Calculated properties

bare (101̄0) facet of hexagonal wurtzite ZnO, Mo atom (bonded to 2 O and 2 Cl, and to O of the surface) of intact adsorbed MoO2Cl2, θ = 0.75 nm⁻² by HSE06 ΔSCF on r2SCAN+rVV10 geometries (remark: not checked against measurements; partly dissociated, with a bond stretched by over 18%; at best metastable, as a reacted form is lower; less sure, as electrons probably drifted into a level that the hole pulls down; less sure for a transition metal in a compound) => ΔBE(Mo 3d5/2) vs. Mo bonded to 2 O and 2 Cl in MoO₂Cl₂(g) -1.76 eV
bare Au(111) slab, Mo atom (in ClMoO2; bonded to 2 O and Cl, and to 3 Au of the surface) of the adsorbed product of the step MoO2Cl2 → MoO2Cl* + Cl*, θ = 0.86 nm⁻² by RPBE ΔSCF on r2SCAN+rVV10 geometries (remark: not checked against measurements; the real surface's full reconstruction is left out; the product may have lower forms; less sure for a transition metal in a compound) => Mo 3d5/2 CLS (reference: Mo bonded to 2 O and 2 Cl in MoO₂Cl₂ gas, adsorbate-free surface WF added) -4.42 eV
bare Mo(110) slab, Mo atom (bonded to 4 N, and to 2 Mo of the surface) of intact adsorbed Mo(NtBu)2(NMe2)2, θ = 0.65 nm⁻² by r2SCAN ΔSCF on r2SCAN+rVV10 geometries (remark: not checked against measurements; at best metastable, as a reacted form is lower; less sure for a transition metal in a compound) => core-level Mo 3d5/2 binding-energy shift (relative to Mo bonded to 4 N in gaseous Mo(NtBu)2(NMe2)2, after adding the adsorbate-free surface's work function) -2.27 eV, initial-state part of the Mo 3d5/2 shift (relative to Mo bonded to 4 N in gaseous Mo(NtBu)2(NMe2)2, after adding the adsorbate-free surface's work function) 0.65 eV, final-state (screening) part of the Mo 3d5/2 shift (relative to Mo bonded to 4 N in gaseous Mo(NtBu)2(NMe2)2, after adding the adsorbate-free surface's work function) -2.92 eV
bare (010)-oriented β-Ga₂O₃ surface, Mo atom (bonded to 6 C, and to Ga of the surface) of intact adsorbed Mo(CO)6, θ = 0.73 nm⁻² by PBEsol ΔSCF on r2SCAN+rVV10 geometries (remark: not checked against measurements; the surface is metastable, as it has a lower form; less sure for a transition metal in a compound) => core-level Mo 3d5/2 binding-energy shift relative to Mo bonded to 6 C in gaseous hexacarbonylmolybdenum -0.02 eV
clean monoclinic HfO₂(001) slab, Mo atom (bonded to 6 C) of intact adsorbed Mo(CO)6, θ = 0.95 nm⁻² by r2SCAN ΔSCF on r2SCAN+rVV10 geometries (remark: not checked against measurements; the surface is metastable, as it has a lower form; a bond of the surface opens; less sure for a transition metal in a compound) => core-level Mo 3d5/2 binding-energy shift relative to Mo bonded to 6 C in gaseous hexacarbonylmolybdenum -1.48 eV, initial-state part of the Mo 3d5/2 shift (relative to Mo bonded to 6 C in gaseous hexacarbonylmolybdenum) -0.43 eV, final-state (screening) part of the Mo 3d5/2 shift (relative to Mo bonded to 6 C in gaseous hexacarbonylmolybdenum) -1.05 eV